Calculated properties

Formula & Symmetry & Method & Elastic constant C13 [GPa] & Elastic constant C33 [GPa] & Elastic constant C44 [GPa] & Poisson's ratio (Hill average) \\
\hline
Sn2HfO4 & P42/mbc & GGA-PBEsol & 30.56 & 169.1 & 21.21 & 0.381 \\